aluminum nitride, N antisite on the Al site (N_Al), charge -2, spin 1, about Cs symmetry, nucleus: Al with 4 N at 1.81 to 1.96 Å, 2.41 Å from the atom with the most spin by DD-PBE0 on HSE06 geometries => ²⁷Al CQ -10.6 MHz, ∫(ρ↑ − ρ↓) dV over the atom's Voronoi cell 0.016 electrons
alpha-alumina, Ga-for-Al substitution (Ga_Al), charge +1, spin 1/2, about C1 symmetry, nucleus: Al with 6 O at 1.83 to 2.03 Å, 2.03 Å from the atom with the most spin by r2SCAN on HSE06 geometries => ²⁷Al CQ 3.40 MHz, ∫(ρ↑ − ρ↓) dV over the atom's Voronoi cell -0.004 electrons